DFT results

HSE predicts that a selenium substitutional on oxygen (SeO) in monoclinic hafnium dioxide (P2<sub>1</sub>/c) (charge +1, spin 1/2, on the O site with 3 Hf at a mean 2.08 Å, about C1 symmetry, nucleus: O with 3 Hf at 2.08 to 2.16 Å, 3.02 Å from the atom with the most spin) (remark: this charge is never the stable one) has an isotropic ¹⁷O hyperfine constant A<sub>iso</sub> of -7.63 MHz, an A<sub>dip</sub>(¹⁷O) (A∥ = A<sub>iso</sub> + 2A_dip) of -3.96 MHz, an oxygen-17 quadrupole coupling constant (QCC) of 1.87 MHz, a quadrupolar asymmetry parameter η<sub>Q</sub> of 0.31, a spin-up minus spin-down electron count in the atom's Voronoi cell of 0.027 electrons and a site-projected net spin of s character (PAW sphere) of 0.001 electrons.